First-principles data

Q: What does PBEsol on r2SCAN geometries give for Al on Cu's site in Cu (Fm-3m) (remark: not checked against measurements)?
A: The heat of solution of Al from bulk aluminum is -0.69 eV.

Q: What does PBE0-D3(BJ) on r2SCAN+rVV10 geometries give for one CO molecule in hydrogenated amorphous silicon carbon nitride (SiCN:H) with 39 at.% H (model composition Si36N22C28H54) (lowest-energy solute site in one amorphous cell, centred 2.22 Å from the nearest atom of the solute-free host, minimum solute–host separation r(O–H) = 2.52 Å) (remark: not checked against measurements; the glass is a bond-switching model; for the intact gas, which may also react with the glass)?
A: The solution energy (relative to the free gas, negative if bound) is -0.21 eV.

Q: What does RPBE on rescaled r2SCAN geometries give for C at a vacancy trap on the Ta sublattice of N1 Ta1 (P-6m2, hexagonal) (C with 1 N in its first shell, host N relaxed away from lattice positions, Ta vacancy formation included, chemical potentials from diamond and elemental Ta) (remark: not checked against measurements)?
A: The E_sol (no ZPE) is 5.83 eV.

Task: estimate the r2SCAN+rVV10 on r2SCAN geometries result for ordinary-density a-SiO2 from a bond-switching model, with one extra Na atom (charge 0 e, most stable site in each amorphous cell, cell-averaged) (remark: not checked against measurements; the glass is a bond-switching model; charge or spin leaves the guest in some cells).
Answer: heat of solution relative to bulk Na 0.57 eV and E_sol (ref. free Na atom) -0.56 eV

Q: What does PBEsol on r2SCAN geometries give for Zn on Ru's site in RuAl (Pm-3m) (rich limits set by the pure elements or spontaneous vacancies, ignoring other compounds) (remark: not checked against measurements)?
A: The solution energy of Zn under Ru-rich conditions, relative to bulk Zn is 0.42 eV and the solution energy of Zn under Al-rich conditions, relative to bulk Zn is -0.84 eV.

Q: What does r2SCAN+rVV10 give for one HF molecule in amorphous SiOCN with 11% H (modelled as Si40O40N18C10H14) (at one cell's lowest site, centred 1.83 Å from the nearest atom of the undisturbed glass, closest contact H to N 1.45 Å) (remark: not checked against measurements; the glass is a bond-switching model; for the intact gas, which may also react with the glass)?
A: The solution energy (relative to the free gas, negative if bound) is -0.83 eV and the ZPE correction to E_sol is 0.05 eV.

Q: What does r2SCAN+rVV10 on r2SCAN geometries give for an added V atom in a-SiO2 (charge +1, Fermi level at the gap centre, ⟨lowest-energy site⟩ averaged over the simulation cells) (remark: not checked against measurements; a learned potential made the glass)?
A: The heat of solution relative to bulk V is 1.85 eV and the E_sol (ref. free V atom) is -3.06 eV.

Task: estimate the r2SCAN+rVV10 result for one NO molecule in BPSG oxide with atomic ratios B/Si = 3/14 and P/Si = 2/14 (simulation cell Si28B6P4O75) (lowest-energy solute site in one amorphous cell, centred 2.76 Å from the nearest atom of the solute-free host, minimum solute–host separation r(N–O) = 2.68 Å) (remark: not checked against measurements; the glass is a bond-switching model; the search can miss sites where the gas takes an electron or reacts).
Answer: solution energy (relative to the free gas, negative if bound) -0.34 eV and ZPE correction to E_sol 0.03 eV

Q: What does r2SCAN+rVV10 give for one Kr atom in ordinary-density a-SiO2 constructed with a bond-switching algorithm (lowest-energy solute site in one amorphous cell, centred 3.2 Å from the nearest atom of the solute-free host, minimum solute–host separation r(Kr–O) = 3.24 Å) (remark: not checked against measurements; the glass is a bond-switching model)?
A: The solution energy (relative to the free gas, negative if bound) is -0.28 eV and the ZPE correction to E_sol is 0.01 eV.

Task: estimate the RPBE on rescaled r2SCAN geometries result for S_i in Pd (Fm-3m, cubic) (lowest-energy site, S coordinated by 6 Pd, relative to gas-phase S2) (remark: not checked against measurements; run without spin, though r2SCAN would give the crystal moments).
Answer: E_sol (no ZPE) -0.20 eV and heat of solution with the ZPE correction calculated in r2SCAN -0.14 eV

Q: What does r2SCAN+rVV10 on rescaled r2SCAN geometries give for B_i in Al3 Ti1 (I4/mmm, tetragonal) (ground-state site, B source: B2H6, by-product: H2) (remark: not checked against measurements)?
A: The E_sol (no ZPE) is 0.96 eV and the heat of solution with the ZPE correction calculated in r2SCAN is 0.61 eV.

Q: What does r2SCAN+rVV10 give for one HF molecule in hydrogenated a-C containing 36 atom % H (C96H54 supercell) (lowest-energy solute site in one amorphous cell, centred 2.38 Å from the nearest atom of the solute-free host, minimum solute–host separation r(H–C) = 2.12 Å) (remark: not checked against measurements; the glass is a bond-switching model)?
A: The solution energy (relative to the free gas, negative if bound) is -0.60 eV and the ZPE correction to E_sol is 0.05 eV.

Task: estimate the PBEsol on r2SCAN geometries result for an Ir atom inserted into amorphous Si3N4 (charge 0 e, most stable site in each amorphous cell, cell-averaged) (remark: not checked against measurements; a learned potential made the glass; the guest binds to a flaw of the glass in some cells; the glass settled further in some cells).
Answer: heat of solution relative to bulk Ir 2.44 eV and E_sol (ref. free Ir atom) -5.94 eV

Task: estimate the r2SCAN on rescaled RPBE geometries result for interstitial C in Fe (Im-3m) (ferromagnetic, most stable site, C next to 6 Fe, C taken from diamond) (remark: the same calculation in RPBE missed its lab check on heats of solution; this functional tends to overestimate metals' moments).
Answer: E_sol (no ZPE) 0.49 eV

Q: What does RPBE on rescaled r2SCAN geometries give for O at a vacancy trap on the Si sublattice of Ru1 Si1 (Pm-3m, cubic) (Si vacancy creation plus O insertion beside 1 Si, chemical potentials set by O2 gas and pure silicon) (remark: not checked against measurements)?
A: The E_sol (no ZPE) is 1.45 eV and the heat of solution with the ZPE correction calculated in r2SCAN is 1.48 eV.

Q: What does RPBE on r2SCAN geometries give for Cu_C in C1 W1 (P-6m2, hexagonal) (remark: not checked against measurements)?
A: The E_sol(Cu), μ_Cu = E_bulk(Cu), μC = E(diamond) is 6.33 eV.

Q: What does optB86b-vdW on r2SCAN geometries give for Cu on W's site in WSi2 (I4/mmm) (rich limits set by the pure elements or spontaneous vacancies, ignoring other compounds) (remark: not checked against measurements; may not be converged with the cell's size)?
A: The solution energy of Cu under W-rich conditions, relative to bulk Cu is 2.79 eV and the solution energy of Cu under Si-rich conditions, relative to bulk Cu is 1.87 eV.

Task: estimate the DD-PBE0 on r2SCAN geometries result for an interstitial Co atom in amorphous hydrogenated silicon nitride, a-SiN:H, containing 20 at.% H (charge +1, Fermi level at the gap centre, ⟨lowest-energy site⟩ averaged over the simulation cells) (remark: not checked against measurements; the glass is a bond-switching model; the glass settled further in some cells).
Answer: E_sol (ref. free Co atom) -2.20 eV

Q: What does r2SCAN+rVV10 on r2SCAN geometries give for an extra Al atom in amorphous Si4O5N2 (charge +1, Fermi level at mid-gap, mean over cells' lowest sites) (remark: not checked against measurements; a learned potential made the glass)?
A: The heat of solution relative to bulk Al is -0.14 eV and the E_sol (ref. free Al atom) is -3.88 eV.

Q: What does HSE06 on r2SCAN geometries give for an added Ru atom in a-SiCN:H (H content 21 at.%) (charge +1, Fermi level at the gap centre, ⟨lowest-energy site⟩ averaged over the simulation cells) (remark: not checked against measurements; the glass is a bond-switching model; the guest binds to a flaw of the glass in some cells; the glass settled further in some cells)?
A: The E_sol (ref. free Ru atom) is -4.21 eV.

Task: estimate the r2SCAN+rVV10 on rescaled r2SCAN geometries result for interstitial N in TaC (Fm-3m) (most stable site, N next to 1 C, N taken from N2 gas) (remark: not checked against measurements).
Answer: E_sol (no ZPE) 3.81 eV and heat of solution with the ZPE correction calculated in r2SCAN 3.87 eV

Q: What does r2SCAN+rVV10 give for one Ne atom in amorphous phase of Al2O3 (lowest-energy solute site in one amorphous cell, centred 2.34 Å from the nearest atom of the solute-free host, minimum solute–host separation r(Ne–Al) = 2.38 Å) (remark: not checked against measurements; a learned potential made the glass)?
A: The solution energy (relative to the free gas, negative if bound) is 0.38 eV and the ZPE correction to E_sol is 0.04 eV.

Task: estimate the rev-vdW-DF2 on r2SCAN+rVV10 geometries result for one H2O molecule in a-SiO_x with x = 1.75 (simulation cell: Si40O70) (lowest-energy solute site in one amorphous cell, centred 2.71 Å from the nearest atom of the solute-free host, minimum solute–host separation r(H–O) = 1.90 Å) (remark: not checked against measurements; the glass is a bond-switching model).
Answer: solution energy (relative to the free gas, negative if bound) -0.51 eV

Q: What does RPBE on r2SCAN geometries give for Cu_N in N1 Nb1 (P-6m2, hexagonal) (rich conditions defined by equilibrium with the elemental solids or by vacancy formation energies falling to zero, other intermetallic or compound phases disregarded) (remark: not checked against measurements)?
A: The solution energy of Cu under Nb-rich conditions, relative to bulk Cu is 5.50 eV and the solution energy of Cu under N-rich conditions, relative to bulk Cu is 7.41 eV.